At the r²SCAN level, Bi5O12Zr2 in C2/m, monoclinic shows an electric field gradient (EFG) V_zz at zirconium nuclei of 6.63 ×10²¹ V/m², a Zr-site field-gradient asymmetry parameter of 0.32, a magnitude of C_Q(Zr) of 28.2 MHz and a highest Zr NQR frequency of 8.30 MHz. According to r²SCAN, B4CuSc in Pbam, orthorhombic has an electric field gradient (EFG) V_zz at scandium nuclei of -0.49 ×10²¹ V/m², a Sc-site field-gradient asymmetry parameter of 0.23, a magnitude of C_Q(Sc) of 2.62 MHz, a highest Sc NQR frequency of 0.557 MHz, an electric field gradient (EFG) V_zz at copper nuclei of 1.55 ×10²¹ V/m² and a Cu-site field-gradient asymmetry parameter of 0.09.